Calculated properties

TaNi$_2$Se$_2$ (No. 62) by r²SCAN+rVV10 => volume 17 Å³/atom
B$_5$C$_2$N$_5$ (No. 2) by r2SCAN meta-GGA => volume 9 Å³/atom
Nb$_6$AlPb (No. 129) by r2SCAN meta-GGA => volume 19 Å³/atom
HfSn2O4 (P42/mbc) by HSE06 hybrid DFT => volume 17 Å³/atom
Mg$_8$AlTe$_6$Se$_3$ (No. 1) by HSEsol => volume 30 Å³/atom
NaLi$_3$Mg$_2$Ge$_2$Se$_8$ (No. 1) by HSEsol => volume 25 Å³/atom
KY$_6$Si$_7$ (No. 63) by r2SCAN meta-GGA => volume 23 Å³/atom
Li$_2$CdSiSe$_4$ (No. 82) by r2SCAN meta-GGA => volume 24 Å³/atom